CuYCaAs$_{2}$ (space group P6$_{3}$mc) by r²SCAN → shear elastic modulus 48.4 GPa, E-modulus 119 GPa, Poisson ratio (ν) 0.23, density 5.19 g/cm3, bulk modulus under hydrostatic loading 71.0 GPa, universal anisotropic index 0.13
C8H10N4Se2 (space group C2/c) by r²SCAN+rVV10 → shear elastic modulus 7.3 GPa, E-modulus 18.6 GPa, Poisson ratio (ν) 0.27, density 2.10 g/cm3, bulk modulus under hydrostatic loading 12.8 GPa, universal anisotropic index 1.4
Ag$_{4}$LaSi$_{2}$ (space group Cmmm) by r²SCAN → shear elastic modulus 41.7 GPa, E-modulus 109 GPa, Poisson ratio (ν) 0.31, density 7.78 g/cm3, bulk modulus under hydrostatic loading 96.9 GPa, universal anisotropic index 0.63
Co$_{4}$CeB$_{4}$ (space group P4$_{2}$/nmc) by r²SCAN → shear elastic modulus 106 GPa, E-modulus 276 GPa, Poisson ratio (ν) 0.30, density 7.83 g/cm3, bulk modulus under hydrostatic loading 231 GPa, universal anisotropic index 0.95
Sr4CaMg (space group P4/mmm) by r²SCAN → shear elastic modulus 6.4 GPa, E-modulus 16.8 GPa, Poisson ratio (ν) 0.31, density 2.40 g/cm3, bulk modulus under hydrostatic loading 14.6 GPa, universal anisotropic index 4.7
Ga$_{2}$Cu$_{2}$Se$_{3}$S (space group C2) by r²SCAN → shear elastic modulus 33.8 GPa, E-modulus 88.0 GPa, Poisson ratio (ν) 0.30, density 5.30 g/cm3, bulk modulus under hydrostatic loading 73.3 GPa, universal anisotropic index 0.79
Ce$_{2}$SbON (space group I$\bar{4}$m2) by r²SCAN → shear elastic modulus 36.9 GPa, E-modulus 96.2 GPa, Poisson ratio (ν) 0.30, density 7.14 g/cm3, bulk modulus under hydrostatic loading 79.4 GPa, universal anisotropic index 1.6
ZnTi (space group P4/mmm) by r²SCAN → shear elastic modulus 66.1 GPa, E-modulus 167 GPa, Poisson ratio (ν) 0.26, density 6.12 g/cm3, bulk modulus under hydrostatic loading 115 GPa, universal anisotropic index 1.5